Crystal, System, Theory, Remark, Result
C4H8NO4⁺ = C4H7NO4 + H⁺ in aqueous solution, "ligand, in any protonation state: iminodiacetate", r2SCAN-D4/SMD//B3LYP-D4 with no outer waters and a literature proton hydration energy, the same calculation in ωB97M-V/SMD missed its lab check; the method's mean absolute error on like measurements is 3.4 log units, −log₁₀ Ka (T = 25 °C) 0.9
aqueous deprotonation with ligand loss [Zn(C3H3O4)(H2O)5]⁺ → [Zn(C3H2O4)(H2O)4] + H2O + H⁺, "ligand, in any protonation state: malonate", PBE0-D3(BJ)/SMD//B3LYP-D4 with no outer waters and a literature proton hydration energy, the same calculation in ωB97M-V/SMD missed its lab check; the method's mean absolute error on like measurements is 4.1 log units, −log₁₀ Ka (T = 25 °C) 2.0
[Ru(C3H4N2)(H2O)5]²⁺(aq) ⇌ [Ru(C3H4N2)(OH)(H2O)4]⁺(aq) + H⁺(aq), "ligand, in any protonation state: imidazole", ωB97M-V/SMD//B3LYP-D4 with 12 explicit outer waters plus a DLPNO-CCSD(T) correction found without them, the same calculation in ωB97M-V/SMD missed its lab check; the method's mean absolute error on like measurements is 1.9 log units, −log₁₀ Ka (T = 25 °C) 8.1
aqueous-phase conversion of [TeO2(OH)(H2O)]⁻ to [TeO2(OH)2]²⁻ with release of H⁺, -, PBE0-D3(BJ)/SMD//B3LYP-D4 with 12 explicit outer waters, the same calculation in ωB97M-V/SMD missed its lab check; the method's mean absolute error on like measurements is 2.2 log units, −log₁₀ Ka (T = 25 °C) 11.6
aqueous-phase deprotonation step [TeO(OH)2(H2O)2] → [TeO2(OH)(H2O)]⁻ + H2O + H⁺, -, PBE0-D3(BJ)/SMD//B3LYP-D4 with 12 explicit outer waters, the same calculation in ωB97M-V/SMD missed its lab check; the method's mean absolute error on like measurements is 2.2 log units, −log₁₀ Ka (T = 25 °C) 4.6
the aqueous equilibrium [Pd(NH2OH)(H2O)3]²⁺ ⇌ [Pd(NH2OH)(OH)(H2O)2]⁺ + H⁺, "ligand, in any protonation state: hydroxylamine", r2SCAN-D4/SMD//B3LYP-D4 with no outer waters and a literature proton hydration energy, the same calculation in ωB97M-V/SMD missed its lab check; the method's mean absolute error on like measurements is 4.0 log units, −log₁₀ Ka (T = 25 °C) -2.4
aqueous equilibrium C2H10N2²⁺ ⇌ C2H9N2⁺ + H⁺, "ligand, in any protonation state: ethylenediamine", DLPNO-CCSD(T)/CBS//B3LYP-D4 plus ωB97M-V/SMD solvation with no outer waters and a literature proton hydration energy, the same calculation in ωB97M-V/SMD missed its lab check; the method's mean absolute error on like measurements is 3.2 log units, −log₁₀ Ka (T = 25 °C) 4.8
aqueous deprotonation with ligand loss [Cu(NH3)(H2O)2]⁺ → [Cu(NH3)(OH)] + H2O + H⁺, -, LC-ωPBE-D3(BJ)/SMD//B3LYP-D4 with no outer waters and a literature proton hydration energy, the same calculation in ωB97M-V/SMD missed its lab check; the method's mean absolute error on like measurements is 4.1 log units, −log₁₀ Ka (T = 25 °C) 8.0
[Ru(C6H4O2)(H2O)4]⁺(aq) = [Ru(C6H4O2)(OH)(H2O)3](aq) + H⁺(aq), "ligand, in any protonation state: catecholate", ωB97M-V/SMD//B3LYP-D4 with no outer waters and a literature proton hydration energy, this method missed its lab check; the method's mean absolute error on like measurements is 4.1 log units, −log₁₀ Ka (T = 25 °C) 0.8; ΔG°_rxn(25 °C) 4.6 kJ/mol
[Al(NO3)(H2O)5]²⁺(aq) ⇌ [Al(NO3)(OH)(H2O)4]⁺(aq) + H⁺(aq), "ligand, in any protonation state: nitrate", ωB97M-V/SMD//B3LYP-D4 with 12 explicit outer waters plus a DLPNO-CCSD(T) correction found without them, the same calculation in ωB97M-V/SMD missed its lab check; the method's mean absolute error on like measurements is 1.9 log units, −log₁₀ Ka (T = 25 °C) 5.4
the aqueous equilibrium C2H3N3 ⇌ C2H2N3⁻ + H⁺, "ligand, in any protonation state: 1,2,4-triazole", DLPNO-CCSD(T)/CBS//B3LYP-D4 plus ωB97M-V/SMD solvation with no outer waters and a literature proton hydration energy, the same calculation in ωB97M-V/SMD missed its lab check; the method's mean absolute error on like measurements is 3.2 log units, −log₁₀ Ka (T = 25 °C) 14.4
the aqueous equilibrium [RuO(O2)(OH)2(H2O)] ⇌ [RuO(O2)(OH)3]⁻ + H⁺, "ligand, in any protonation state: peroxide", LC-ωPBE-D3(BJ)/SMD//B3LYP-D4 with no outer waters and a literature proton hydration energy, "the same calculation in ωB97M-V/SMD missed its lab check; the method's mean absolute error on like measurements is 4.1 log units; a ligand is largely a radical, so the oxidation state is only formal", −log₁₀ Ka (T = 25 °C) 3.3
the aqueous equilibrium [In(C3H4N2)(H2O)5]³⁺ ⇌ [In(C3H4N2)(OH)(H2O)4]²⁺ + H⁺, "ligand, in any protonation state: pyrazole", ωB97M-V/SMD//B3LYP-D4 with 12 explicit outer waters plus a DLPNO-CCSD(T) correction found without them, the same calculation in ωB97M-V/SMD missed its lab check; the method's mean absolute error on like measurements is 1.9 log units; a structure keeps a stray imaginary mode, −log₁₀ Ka (T = 25 °C) 1.2
[CoF(H2O)5]⁺(aq) = [CoF(OH)(H2O)4](aq) + H⁺(aq), -, ωB97M-V/SMD//B3LYP-D4 with no outer waters and a literature proton hydration energy, this method missed its lab check; the method's mean absolute error on like measurements is 4.1 log units, −log₁₀ Ka (T = 25 °C) 10.7; ΔG°_rxn(25 °C) 61.3 kJ/mol
reaction [Cu(C2H3O2)(H2O)](aq) ⇌ [Cu(C2H3O2)(OH)]⁻(aq) + H⁺(aq), "ligand, in any protonation state: acetate", PBE0-D3(BJ)/SMD//B3LYP-D4 with 12 explicit outer waters, the same calculation in ωB97M-V/SMD missed its lab check; the method's mean absolute error on like measurements is 2.2 log units, −log₁₀ Ka (T = 25 °C) 5.8
reaction [Co(SO4)(H2O)5](aq) ⇌ [Co(SO4)(OH)(H2O)4]⁻(aq) + H⁺(aq), "ligand, in any protonation state: sulfate", r2SCAN-D4/SMD//B3LYP-D4 with 12 explicit outer waters, the same calculation in ωB97M-V/SMD missed its lab check; the method's mean absolute error on like measurements is 2.6 log units, −log₁₀ Ka (T = 25 °C) 6.7
[NbO(OH)2(H2O)3]⁺(aq) = [NbO(OH)3(H2O)2](aq) + H⁺(aq), -, ωB97M-V/SMD//B3LYP-D4 with 12 explicit outer waters plus a DLPNO-CCSD(T) correction found without them, the same calculation in ωB97M-V/SMD missed its lab check; the method's mean absolute error on like measurements is 1.9 log units, −log₁₀ Ka (T = 25 °C) 4.2
C2H4N3⁺ = C2H3N3 + H⁺ in aqueous solution, "ligand, in any protonation state: 1,2,4-triazole", DLPNO-CCSD(T)/CBS//B3LYP-D4 plus ωB97M-V/SMD solvation with no outer waters and a literature proton hydration energy, the same calculation in ωB97M-V/SMD missed its lab check; the method's mean absolute error on like measurements is 3.2 log units, −log₁₀ Ka (T = 25 °C) -0.1
aqueous equilibrium [Fe(C2H9N2)(OH)(H2O)4]³⁺ ⇌ [Fe(C2H8N2)(OH)(H2O)3]²⁺ + H2O + H⁺, "ligand, in any protonation state: ethylenediamine", ωB97M-V/SMD//B3LYP-D4 with 12 explicit outer waters, this method missed its lab check; the method's mean absolute error on like measurements is 1.6 log units, −log₁₀ Ka (T = 25 °C) 1.6; ΔG°_rxn(25 °C) 9.0 kJ/mol
aqueous equilibrium [Ni(OH)3(H2O)3]⁻ ⇌ [Ni(OH)4]²⁻ + 2 H2O + H⁺, -, ωB97M-V/SMD//B3LYP-D4 with no outer waters and a literature proton hydration energy, this method missed its lab check; the method's mean absolute error on like measurements is 4.1 log units, −log₁₀ Ka (T = 25 °C) 12.8; ΔG°_rxn(25 °C) 73.1 kJ/mol
aqueous deprotonation with ligand loss [Ru(C4H4O6)(H2O)4]⁺ → [Ru(C4H3O6)(H2O)3] + H2O + H⁺, "ligand, in any protonation state: L-tartrate", r2SCAN-D4/SMD//B3LYP-D4 with no outer waters and a literature proton hydration energy, the same calculation in ωB97M-V/SMD missed its lab check; the method's mean absolute error on like measurements is 4.0 log units, −log₁₀ Ka (T = 25 °C) -3.4
[Co(C6H5N3)(H2O)5]²⁺(aq) ⇌ [Co(C6H4N3)(H2O)5]⁺(aq) + H⁺(aq), "ligand, in any protonation state: benzotriazole", ωB97M-V/C-PCM//B3LYP-D4 with no outer waters and a literature proton hydration energy, the same calculation in ωB97M-V/SMD missed its lab check, −log₁₀ Ka (T = 25 °C) 2.0
the aqueous equilibrium [Ce(C2H4NO2)(H2O)7]²⁺ ⇌ [Ce(C2H4NO2)(OH)(H2O)5]⁺ + H2O + H⁺, "ligand, in any protonation state: glycinate", r2SCAN-D4/SMD//B3LYP-D4 with 12 explicit outer waters, "the same calculation in ωB97M-V/SMD missed its lab check; the method's mean absolute error on like measurements is 2.6 log units; Ce's f orbital was held fixed, which can move it by several kJ/mol", −log₁₀ Ka (T = 25 °C) 11.5
the aqueous equilibrium [Cr(OH)(H2O)5]²⁺ ⇌ [Cr(OH)2(H2O)4]⁺ + H⁺, -, ωB97M-V/SMD//B3LYP-D4 with 12 explicit outer waters, this method missed its lab check; the method's mean absolute error on like measurements is 1.6 log units, −log₁₀ Ka (T = 25 °C) 4.7; ΔG°_rxn(25 °C) 27.0 kJ/mol
[Pd(C6H5N3)(H2O)3]²⁺(aq) ⇌ [Pd(C6H4N3)(H2O)3]⁺(aq) + H⁺(aq), "ligand, in any protonation state: benzotriazole", ωB97M-V/SMD//B3LYP-D4 with no outer waters and a literature proton hydration energy, this method missed its lab check; the method's mean absolute error on like measurements is 4.1 log units, −log₁₀ Ka (T = 25 °C) -1.2; ΔG°_rxn(25 °C) -6.9 kJ/mol
aqueous-phase conversion of [SiO(OH)3]⁻ to [SiO2(OH)2]²⁻ with release of H⁺, -, ωB97M-V/C-PCM//B3LYP-D4 with no outer waters and a literature proton hydration energy, the same calculation in ωB97M-V/SMD missed its lab check, −log₁₀ Ka (T = 25 °C) 27.9
the aqueous equilibrium [CoCl(H2O)5]²⁺ ⇌ [CoCl(OH)(H2O)4]⁺ + H⁺, -, PBE0-D3(BJ)/SMD//B3LYP-D4 with no outer waters and a literature proton hydration energy, "the same calculation in ωB97M-V/SMD missed its lab check; the method's mean absolute error on like measurements is 4.1 log units; a closed shell was kept, though an open one is lower; a species may have a lower form", −log₁₀ Ka (T = 25 °C) -1.2
reaction [Bi(OH)3(H2O)](aq) ⇌ [Bi(OH)4]⁻(aq) + H⁺(aq), -, PBE0-D3(BJ)/SMD//B3LYP-D4 with 12 explicit outer waters, the same calculation in ωB97M-V/SMD missed its lab check; the method's mean absolute error on like measurements is 2.2 log units, −log₁₀ Ka (T = 25 °C) 10.7
NH3OH⁺ = NH2OH + H⁺ in aqueous solution, "ligand, in any protonation state: hydroxylamine", PBE0-D3(BJ)/SMD//B3LYP-D4 with 12 explicit outer waters, the method's mean absolute error on like measurements is 1.6 log units, −log₁₀ Ka (T = 25 °C) 5.7
aqueous equilibrium [NiCl3(H2O)3]⁻ ⇌ [NiCl3(OH)(H2O)]²⁻ + H2O + H⁺, -, r2SCAN-D4/SMD//B3LYP-D4 with no outer waters and a literature proton hydration energy, the same calculation in ωB97M-V/SMD missed its lab check; the method's mean absolute error on like measurements is 4.0 log units; a species may have a lower form, −log₁₀ Ka (T = 25 °C) 16.7
deprotonation of aqueous [Ga(NH3)3(H2O)3]³⁺ to give [Ga(NH3)3(OH)(H2O)2]²⁺ and H⁺, -, ωB97M-V/SMD//B3LYP-D4 with 12 explicit outer waters plus a DLPNO-CCSD(T) correction found without them, the same calculation in ωB97M-V/SMD missed its lab check; the method's mean absolute error on like measurements is 1.9 log units, −log₁₀ Ka (T = 25 °C) 1.8
[RuO2(OH)(H2O)2]⁺(aq) = [RuO(OH)4](aq) + H⁺(aq), -, ωB97M-V/SMD//B3LYP-D4 with 12 explicit outer waters plus a DLPNO-CCSD(T) correction found without them, "the same calculation in ωB97M-V/SMD missed its lab check; the method's mean absolute error on like measurements is 1.9 log units; a closed shell was kept, though an open one is lower; a structure keeps a stray imaginary mode", −log₁₀ Ka (T = 25 °C) 7.7